Cl diffusion along the coincidence interface of W(001) with TiN(001), matched at 8:9 surface cells, rotated by 45°, TiN strained by -0.2% and -0.2%; RPBE (remark: the same calculation in r2SCAN missed its lab check; an idealized interface); energy of the substitutional Cl above the most stable state of Cl there 0.08 eV; energy of the pair of substitutional Cl and a vacancy on W sites above the most stable state of Cl there 0.00 eV; energy of the Cl interstitial or interstitialcy above the most stable state of Cl there 0.08 eV